Simulation summary

[PBEsol] Ca2SeTe (space group R-3m): formation energy = -1.84 eV per atom
[WC] SnSi3 (space group Cmcm): density of states within about 0.2 eV of the Fermi level = 0.178 states/eV per atom